Simulation summary

r2SCAN gives the (101) face of Cu8CaAs4 (I4/m) (3.6 Å thick layer) an average nearest-neighbour interatomic distance of 2.350 Å, a slab thickness between the outermost nuclei of 2.994 Å and a minimum interatomic distance of 2.232 Å. r2SCAN predicts that the (100) surface of Hf2TiNbN4 (I-4m2) (11.0 Å film) has an average nearest-neighbour interatomic distance of 2.160 Å, a slab thickness between the outermost nuclei of 9.228 Å and a minimum interatomic distance of 2.078 Å.